DFT results

HSE06, corrected for spin-orbit coupling gives phenacite-type Li<sub>2</sub>O<sub>4</sub>W a formation energy from the elements of -2.28 eV/atom. Measurements on it find a formation enthalpy of -1604 kJ/mol (trigonal). SCAN predicts that rock-salt AgF [No. 225] has a cell length a of 4.905 angstrom. In the lab, AgF (Fm-3m) shows a = 4.92 Å (cF8). PET-OMAD, harmonic, on a structure that the potential relaxed and DFT didn't gives KF [Fm-3m] a TO phonon frequency at Γ of 174 1/cm. Measurements on it find a zone-centre TO phonon of 190 cm⁻¹ (cubic). rVV10 predicts that NdScO3 [Pnma] has a bulk modulus K of 162 GPa.